{"compound": "In4AsP3S4", "space_group": "Cm", "method": "DFT-HSE06", "remark": "doubtful: it includes the strain energy of another functional's geometry", "energy of formation [eV per atom]": -0.30}
{"compound": "CuIrZr", "space_group": "Cmcm", "method": "DFT-r2SCAN", "energy of formation [eV per atom]": -0.65}
{"compound": "Ti2PS2", "space_group": "R-3m", "method": "r²SCAN+D3(BJ)", "energy of formation [eV per atom]": -1.46}
{"compound": "LaHCl2", "space_group": "R3m", "method": "r²SCAN+D3(BJ)-ATM+SOC", "energy of formation [eV per atom]": -2.17}
{"compound": "Ta3VPt12", "space_group": "Fmm2", "method": "DFT-PBEsol", "energy of formation [eV per atom]": -0.66}
{"compound": "Au5AgPd3Mn2", "space_group": "Cm", "method": "DFT-HSE06", "remark": "doubtful: it includes the strain energy of another functional's geometry", "energy of formation [eV per atom]": -0.33}
{"compound": "Pd2NiSi4", "space_group": "C2/m", "method": "DFT-PBEsol", "energy of formation [eV per atom]": -0.43}
{"compound": "Rb2AcOsO6", "space_group": "Fm-3m", "method": "DFT-PBEsol", "energy of formation [eV per atom]": -1.93}
{"compound": "AlBN2", "space_group": "Pc", "method": "BLYP", "remark": "doubtful: it includes the strain energy of another functional's geometry", "energy of formation [eV per atom]": -1.20}
{"compound": "InSnCrF6", "space_group": "P3", "system": "sheet, 1 layer", "method": "r²SCAN+rVV10", "remark": "doubtful", "energy of formation [eV per atom]": -2.50}
{"compound": "GaIn3Te3Se", "space_group": "Cm", "method": "DFT (LDA)", "remark": "doubtful: it includes the strain energy of another functional's geometry", "energy of formation [eV per atom]": -0.26}
{"compound": "IrScO4", "space_group": "P21/c", "method": "optB86b-vdW", "remark": "doubtful: it includes the strain energy of another functional's geometry", "energy of formation [eV per atom]": -2.06}